DFT results

| compound | system | functional | remark | result |
|---|---|---|---|---|
| underdense amorphous InGaZnO4 of density 4.75 g/cm³ | In atom (bonded to 5 O; 3.86 Å from the defect) at an O vacancy (charge +2; the missing O was bonded to 2 In and 1 Ga; nearest metals In at 1.9 Å, In at 2.5 Å, Ga at 2.7 Å, Ga at 3.4 Å and In at 3.8 Å) | LAK on r2SCAN geometries | such values missed their lab check, which had only other elements; a learned potential made the glass | ¹¹⁵In quadrupolar coupling constant C_Q -205 MHz |
| amorphous In2O3 | In atom (bonded to 5 O; to 6 O without the defect; 2.52 Å from the defect) at interstitial H (charge +1; as a hydroxyl; nearest metals In at 2.5 Å, In at 2.6 Å, In at 2.7 Å, In at 2.7 Å and In at 2.7 Å) | DFT-r2SCAN | such values missed their lab check, which had only other elements; a learned potential made the glass | ¹¹⁵In quadrupolar coupling constant C_Q 184 MHz; EFG tensor asymmetry 0.67 |
| amorphous In-Ga-Zn-O (In:Ga:Zn = 3:1:1) | In atom (neighbours O at 2.04, 2.12, 2.23, 2.25 and 2.46 Å; H at 1.96 Å; nearest metal Ga at 3.00 Å; 1.96 Å from the defect) at interstitial H (charge -1; as H on metal; nearest metals In at 2.0 Å, In at 2.0 Å, In at 2.8 Å, In at 2.9 Å and In at 3.0 Å) | HSE06 on r2SCAN geometries | such values missed their lab check, which had only other elements; a learned potential made the glass; usually not the lowest form at this charge; includes a lasting rearrangement of the glass; the sign means little, as η is near 1 | ¹¹⁵In quadrupolar coupling constant C_Q -297 MHz; EFG tensor asymmetry 0.94 |
| amorphous In-Ga-Zn-O (In:Ga:Zn = 10:1:1) | In atom (bonded to 7 O at 2.13 to 2.63 Å), defect-free, melt-quenched sample 4 | r2SCAN with semicore states | such values missed their lab check, which had only other elements; a learned potential made the glass | ¹¹⁵In quadrupolar coupling constant C_Q 187 MHz |